Computed values

crystal; symmetry; method; formation energy from the elements [eV per atom]
AcOPb; P4/nmm; r²SCAN+rVV10; -2.33
Cu₄Ni₂Zr₃; P6̄2m; r2SCAN; -0.29
Cs2K2CdAs2; R-3m; r²SCAN+rVV10; -0.54
Ce₂PuRb₂S₆; C2/m; r²SCAN+rVV10; -2.04